{"formula": "C2H5 adsorbed on Ir(111) precovered with 1.9 (MeCp) per nm²", "case": "1.61 nm² cell", "xc": "r2SCAN+rVV10//rev-vdW-DF2", "remark": "the same calculation in rev-vdW-DF2 missed its lab check on clean surfaces", "formation energy with CH4(g) and H2(g) as reference states [eV]": 0.88}
{"formula": "an extra Ni atom in amorphous Ta3N5", "case": "charge +3, mean over cells' lowest sites", "xc": "r2SCAN", "remark": "a learned potential made the glass", "net Bader charge of Ni [e]": 1.03, "total magnetic moment [μ_B]": 1}
{"formula": "O-vacancy complex with 2 N in place of 2 neighboring O, near the interface between amorphous Al2O3 and the amorphous InGa3Zn2O8 beneath it", "case": "at a depth of 0.3 Å in amorphous InGa3Zn2O8 from interface 1", "xc": "HSE06", "remark": "one site in one model; involves a charge at which two N have bonded as N2 or its anion; includes a wider rearrangement of the stack; this method missed its lab check", "Fermi level above the amorphous InGa3Zn2O8 VBM at which charge states +5 and +3 have equal formation energy [eV]": 2.02}
{"formula": "reaction SiN(C(CH3)(NCH3))(CH3)* → Me-amd* + Si* on Co/Si-terminated CoSi2(110)", "case": "Me-amd: N,N'-dimethylacetamidinate", "xc": "RPBE//rev-vdW-DF2", "energy barrier for the surface reaction from the adsorbed initial state [eV]": 1.08}
{"formula": "gaseous V(OH)2", "case": "name: dihydroxovanadium", "xc": "binary-encounter-Bethe (BEB) theory on G0W0 levels//ωB97X-D3(BJ)", "remark": "not checked against measurements", "total electron impact ionisation cross-section at 8 eV [Å²]": 0.0161, "total electron impact ionisation cross-section at 10 eV [Å²]": 0.258, "total electron impact ionisation cross-section at 12 eV [Å²]": 0.596, "total electron impact ionisation cross-section at 15 eV [Å²]": 1.69, "total electron impact ionisation cross-section at 20 eV [Å²]": 3.39, "total electron impact ionisation cross-section at 30 eV [Å²]": 5.70}
{"formula": "antiparallel heterostructure with SnS2 as the upper layer and GaS as the lower layer, going from AbbA BaC to AbbA CbA stacking by sliding", "case": "stacking order: bottom → top, anions: uppercase, in-plane lattices: strained to match", "xc": "optB86b-vdW", "remark": "not checked against measurements", "peak interlayer shear stress (out of AbbA CbA stacking) [MPa]": 342}
{"formula": "Si vacancy with N in place of C beside it near the interface of SiO2 on the polar faces of 4H-SiC", "case": "interface 1 (SiO2 on the silicon face, (0001), of 4H-SiC), 3.2 Å into the 4H-SiC", "xc": "HSE06", "remark": "one site in one model; this method missed its lab check", "isotropic C-13 hyperfine coupling of the atom with the most spin at charge state -2 [MHz]": 116.5}
{"formula": "monoclinic ZrO2", "sg": "P21/c", "case": "Ca incorporated on the Zr sublattice paired with Ti incorporated on the Zr sublattice, charge -1, spin 1/2, about C1 symmetry, nucleus: Ti with 6 O at 1.84 to 2.15 Å, part of the defect, 2.83 Å from the atom with the most spin", "xc": "HSE06", "remark": "transition-metal guests' couplings missed their lab check; this charge is never the stable one", "smallest-magnitude principal value of the ⁴⁷Ti hyperfine tensor [MHz]": 1.92, "⁴⁷Ti principal hyperfine coupling constant (intermediate in magnitude) [MHz]": 2.15, "principal titanium-47 hyperfine parameter of greatest magnitude [MHz]": 2.33, "core-polarization contribution to the ⁴⁷Ti isotropic hyperfine coupling [MHz]": -1.22}
{"formula": "hydroxyl-covered monoclinic HfO2(-111) with OH densities of 2.3 nm⁻² (terminal) and 2.3 nm⁻² (bridging)", "case": "surface Hf atom (bonded to 6 O, and to O of the adsorbate; 1.5 Å below the adsorbate-free surface's top heavy atom; one of 2 alike) beside intact adsorbed Hf(OtBu)4, adsorbed at a surface density of 0.57 × 10¹⁴ per cm²", "xc": "PBEsol ΔSCF on r2SCAN+rVV10 geometries", "remark": "its lab check passed, but had no case like this; less sure for a transition metal in a compound", "Hf 4f7/2 relative binding energy (substrate line set to zero) [eV]": -0.02}
{"formula": "ZnO", "case": "Ag incorporated on the Zn sublattice paired with an O monovacancy, charge 0, spin 1/2, about Cs symmetry, nucleus: Zn with 3 O at 1.93 to 1.94 Å, 2.79 Å from the atom with the most spin", "xc": "r2SCAN on HSE06 geometries", "remark": "this charge is never the stable one", "quadrupole coupling constant of ⁶⁷Zn [MHz]": 38.3, "Voronoi spin population of the atom [electrons]": 0.110}
{"formula": "reaction Ru(cod)(CO)3* → Ru(cyclo[CCH2CH2CHCHCH2CH2CH])(CO)3* + H* on Ru(0001) precovered with 7.5 O per nm²", "case": "1.59 nm² cell, cod: 1,5-cyclooctadiene", "xc": "harmonic transition-state theory on RPBE//rev-vdW-DF2", "remark": "may be too fast, as any rise to the separated fragments isn't counted", "log10 of the unblocked reaction probability per gas-surface encounter at 300 °C (no blocking by the layer)": -15.5}
{"formula": "(Ca, Ge)-codoped AlN in the rocksalt structure (4.17% and 4.17% of cation sites, respectively)", "case": "zero stress, one Al44Ca2Ge2N48 special quasirandom structure (SQS)", "xc": "r2SCAN", "remark": "the same calculation in r2SCAN+rVV10 missed its lab check", "energy above the wurtzite phase [meV per formula unit]": 394.0}
{"formula": "hydroxylated (111) facet of bixbyite-structured Y2O3 with 3.1 bridged OH groups/nm²", "case": "band of the bend of OH bonded to three Y (the lower in wavenumber of 2 such; 2 modes per cell) at the reacting site before the step O-H* + MoO2Cl2 → O-MoO2Cl* + HCl, 1.9 nm² surface cell", "xc": "PBEsol", "remark": "not checked against measurements; rough, from few k-points", "IR band intensity per simulation cell (sum over both field directions parallel to the surface) [km/mol]": 280}
{"formula": "In_Ta substitutional defect in amorphous Ta75Si25", "case": "average over sites", "xc": "RPBE on r2SCAN geometries", "remark": "not checked against measurements; a learned potential made the glass; only 2 sites gave a value; sites were chosen for an easy hop of the host's atom", "dopant–vacancy pair binding energy, adjacent Ta vacancy, positive if attractive [eV]": 0.35}
{"formula": "amorphous Ga-Zn-O with Ga:Zn = 1:1", "case": "Ga atom (bonded to 4 O; 3.09 Å from the defect) at an O vacancy holding one H (charge +1; as H on metal; the missing O was bonded to 2 Ga and 1 Zn; nearest metals Zn at 1.9 Å, Ga at 2.0 Å, Ga at 3.1 Å, Zn at 3.3 Å and Zn at 3.5 Å)", "xc": "r2SCAN", "remark": "not checked against measurements; a learned potential made the glass; without the cell's charged background, about 0.2 eV higher per unit of positive charge; with the core hole its sign may differ", "initial-state ΔBE(Ga 1s) vs. the Ga mean in the defect-free film [eV]": 0.17, "initial-state Ga 1s core-level shift (CLS) from the same atom's binding energy in the pristine structure [eV]": 0.24}
{"formula": "HfZrO4", "sg": "Pc", "case": "Rh on Hf's site, polar orthorhombic phase, Hf and Zr in alternate (001) planes, charge -2, spin 1/2, about C1 symmetry, nucleus: Hf with 7 O at 2.07 to 2.24 Å, 3.55 Å from the atom with the most spin", "xc": "HSE06", "Voronoi spin population of the atom [electrons]": 0.000}
{"formula": "bare Co(0001)", "case": "ordered monolayer of the phosphonic acid C11H26NO3P (R-PO(OH)2 → RPO3H* + ½ H2, R = 11-aminoundecyl), 3.81 molecules per nm², 1 per cell", "xc": "optB88-vdW on rev-vdW-DF2 geometries", "remark": "not checked against measurements", "average reaction energy per adsorbate (uncoated surface and gas as reference, negative = favourable) [eV]": -3.07}
{"formula": "reactant complex of the gas-phase reaction HfCl4 + Si(OH)3(Si(OH)3) → Hf(Si(OH)3)Cl3 + SiCl(OH)3", "case": "singlet; second reactant: a molecular model of an oxygen vacancy, which is an Si-Si bond; surface modeled: silica", "xc": "PW6B95-D3(BJ)//ωB97X-D3(BJ)", "remark": "not checked against measurements", "ΔH_298 with respect to the isolated reactants [kJ mol⁻¹]": -135.1}
{"formula": "ordered Mg0.125Zn0.875Se", "sg": "F-43m", "case": "Bi incorporated on the Zn sublattice, alloy with ordered site occupancy, 4b crystallographic site with 4 adjacent selenium atoms, 2.47 Å away on average", "xc": "HSE06", "remark": "spin-orbit coupling matters here, and is left out; the host's gap may be too narrow", "ε(+1/0) − E_v [eV]": 2.12, "donor ionization energy (+1/0) [eV]": 0.37}
{"formula": "CuAu-I ordered In0.5Ga0.5As", "sg": "P-4m2", "case": "Si incorporated on the In sublattice paired with interstitial H, In and Ga in alternate (001) planes (the real alloy is mostly random), charge 0, Cs symmetry, local vibrational mode: the highest of 5, mainly a stretch of Si-H", "xc": "r2SCAN", "proportion of the vibrational mode's kinetic energy localised on the hydrogen of the defect": 0.97, "proportion of the vibrational mode's kinetic energy localised on the silicon of the defect": 0.03, "tilt of the defect H atom's oscillation direction away from the c-axis [°]": 57}
{"formula": "β-Si3N4(0001) with 6.0 NH2/nm² and 6.0 NH/nm²", "case": "band of the antisymmetric N-H stretch of weakly hydrogen-bonded NH2 bonded to Si (4 modes per cell) at the reacting site before the step Ru(chd)(CO)3 → Ru(chd)(CO)2* + CO (chd = 1,3-cyclohexadiene), 1.5 nm² surface cell", "xc": "PBEsol", "remark": "not checked against measurements; rough, from few k-points", "IR band intensity per simulation cell (sum over both field directions parallel to the surface) [km/mol]": 140}
{"formula": "amorphous Ta2O5 bearing 4.7 OH groups per square nanometer", "case": "surface O atom (bonded to 2 Ta; 2.0 Å below the adsorbate-free surface's top heavy atom) beside the adsorbed product of the step O-Zr(C5H5)(NMe2)2* + H2O → O-Zr(C5H5)(NMe2)(OH)* + HNMe2 (earlier: ZrCp(NMe2)3 binds at O-H and loses NMe2 as HNMe2), adsorbed at a surface density of 0.79 × 10¹⁴ per cm²", "xc": "r2SCAN+rVV10", "remark": "one small patch, and a learned potential made the glass; the surface is metastable, as it has a lower form; the product may have lower forms", "shortest O–Ta bond [Å]": 1.90, "longest O–Ta bond length [Å]": 1.94}
{"formula": "Sn_Mo substitutional defect in amorphous Mo2C", "case": "average over sites", "xc": "PBEsol on r2SCAN geometries", "remark": "not checked against measurements; a learned potential made the glass", "formation energy of the substitutional atom, bulk Sn and Mo references [eV]": 1.35}
{"formula": "cubic La2O3", "case": "interstitial Cu", "xc": "r2SCAN", "Q_Bader(Cu), q = +3 [e]": 1.16, "Q_Bader(Cu), q = +2 [e]": 0.91, "Q_Bader(Cu), q = +1 [e]": 0.56, "Q_Bader(Cu), q = -1 [e]": -0.38}